Compound; Case; Functional; Remark; Log10 of the rate constant of the reaction from the adsorbed state in s⁻¹ (250 °C)
a-Si₃N₄ slab terminated by NH₂ (4.3 nm⁻²) and NH (4.3 nm⁻²); "reaction Ru(tmm)(CO)3 → Ru(tmm)(CO)2* + CO (Ru(tmm)(CO)3 = tricarbonyl(trimethylenemethane)ruthenium) at a full inhibitor layer of butanoic acid (bound by nPrCOOH + NH2* → C4H7O2* + NH3; 4.3 per nm²), 10 Pa gas pressure, 1.16 nm² cell"; transition-state theory on rev-vdW-DF2//r2SCAN+rVV10; "not checked against measurements; from a constrained structure, not a true saddle; its edge-sharing tetrahedra may be unusually reactive; one patch of a glass that a learned potential made; the slab has a lower form; with estimated vibrations"; -22.1